Computed values

At the PBEsol on HSE06 geometries level, a nitrogen–silver defect pair (N$_{O}$–Ag$_{Zn}$) in zincite (ZnO) (charge -1, spin 1/2, about C3v symmetry, nucleus: Zn with 1 N at 1.92 Å and 3 O at 1.99 to 2.02 Å, 1.92 Å from the atom with the most spin, mean of 3 alike) shows a C$_Q$(⁶⁷Zn) of -17.5 MHz and a Voronoi atomic spin population ρ of 0.017 electrons.